First-principles data

With HSE06 ΔSCF on r2SCAN+rVV10 geometries, we obtain for a surface Hf atom (bonded to 5 O and N, and to O of the adsorbate; 1.2 Å below the adsorbate-free surface's top heavy atom) beside reacted CoCp(CO)2 (turned into C7H7CoNO2 (with NH2 from the slab, on Hf)) on amino-functionalized (001) facet of monoclinic-phase HfO₂, carrying 3.8 NH₂ bridges and 3.8 OH bridges per nm² (coverage 0.95 per nm²) (remark: its lab check passed, but had no case like this; the surface is metastable, as it has a lower form; other products may be lower; less sure, as electrons probably drifted into a level that the hole pulls down; less sure for a transition metal in a compound) a core-level Hf 4f7/2 binding-energy shift (relative to the substrate's own line) of -0.11 eV.